Compound & Case & Functional & Remark & Electron-impact TICS at 70 eV [Å²] & Electron-impact TICS at 100 eV [Å²] & Electron-impact TICS at 200 eV [Å²] & Electron-impact TICS at 500 eV [Å²] & Electron-impact TICS at 1000 eV [Å²] \\
\hline
gaseous GeCl2I & name: dichloroiodogermyl radical & binary-encounter-Bethe (BEB) theory on G0W0 levels//ωB97X-D3(BJ) & not checked against measurements & 15.5 & 14.4 & 10.7 & 5.92 & 3.50 \\